Within DFT (LDA), ThPd2H2 [P6/mmm] is found to have an electronic density of states near the Fermi level (within about 0.2 eV) of 0.450 states/eV per atom.
Within DFT-PBE, a (001)-oriented surface of froodite (PdBi2) (11.2 Å slab) is found to have a mean nearest-neighbour (NN) spacing of 2.839 Å, a height difference between the highest and lowest nuclei in the film of 8.889 Å and a separation of the closest pair of atoms of 2.807 Å.